DFT results

* Ni2Ge2STe3 [R3m, #160]: HSE06 density of states within about 0.2 eV of the Fermi level 0.295 states/eV per atom
* Nb2Ru [P-3m1, #164], at p = 8 GPa: r²SCAN+D3(BJ) density of states within about 0.2 eV of the Fermi level 0.429 states/eV per atom